First-principles data

## Sr2Mg2SiGe (space group P4mm)
PET-OMAD-S (machine-learned potential) results
remark: without LO-TO splitting
highest zone-center phonon: 284 cm⁻¹

## Cd2Zn5O7 (space group R3m)
PBEsol results
formation energy: -1.3 eV per atom